First-principles data

Bi2 O1 Yb4 [I4/mmm, No. 139]
functional: r2SCAN
remark: 4f levels left out
hole effective mass (harmonic mean over directions): 0.170 m₀
median energy of optical transitions: 3.796 eV